We ran GW (G0W0 from PBEsol) on α-SrSiO3 in C2/c (biaxial ε∥ = +2.4%, (001) plane) and found that its calculated bandgap energy is 6.94 eV.

We ran r²SCAN on MgLaAgIn in F-43m and found that its elastic tensor component C44 is 23.04 GPa, its Hill-averaged Poisson ratio is 0.345, its speed of sound (longitudinal, polycrystalline) is 3.593 km/s, its isotropic aggregate VS is 1.746 km/s and its Debye temperature from elastic constants is 200.0 K.